Calculated properties

Crystal  Space group  lab value  Theory  Remark  Result
SrBiCdFeO₆  R3  -  r2SCAN+U  -  volumetric mass density 7.23 g/cm³; decomposition energy (negative if stable) 48 meV/atom
Ni₂Pd₃ intermetallic  R3̄m  -  r²SCAN  -  ferromagnetic stabilization energy relative to the lowest competing magnetic order -7 meV per magnetic atom
Be₆ZnC₂N₂  R3̄m  -  r²SCAN  -  magnetic moment per atom 0.00 μ_B/atom
TiTaMoAu  P4/nmm  -  r²SCAN  -  modulus of rigidity (G) 55.3 GPa; Young modulus 152 GPa
GeV2S5  R-3m  -  r2SCAN+rVV10  the magnetic order is undecided  largest site-resolved magnetic moment 1.71 μ_B; magnetization 0.31 T; ferromagnetic stabilization energy relative to the lowest competing magnetic order 1 meV per magnetic atom
MoMn2C  Cmcm  -  PBEsol  -  enthalpy of formation -0.09 eV atom⁻¹
Ti₄BN₂  Cmcm  -  r²SCAN  -  incompressibility 232 GPa
Mn₂SiO₄  Fddd  Mn2SiO4 (olivine, Pnma): density = 4.1545 g/cm³ (298 K, X-ray diffraction)  HSE06  -  calculated lowest direct bandgap 3.74 eV; volumetric mass density 4.25 g/cm³; decomposition energy (negative if stable) 23 meV/atom
MgMoCo intermetallic  Pm  -  r²SCAN  -  volume 16.4 Å³/atom
Mn₇Se₈ (manganese selenide)  C2/m  -  r²SCAN  -  volumetric mass density 5.56 g/cm³; decomposition energy (negative if stable) 33 meV/atom; E_coh per atom 3.71 eV atom⁻¹; N(EF) 0.40 per eV per atom
FeMoF7  Imma  -  r2SCAN+U  -  enthalpy of formation -2.63 eV atom⁻¹
LaGa₃O₃ (lanthanum gallium oxide)  P1̄  -  r²SCAN  -  volumetric mass density 6.76 g/cm³; decomposition energy (negative if stable) 72 meV/atom; E_coh per atom 5.04 eV atom⁻¹; N(EF) 0.10 per eV per atom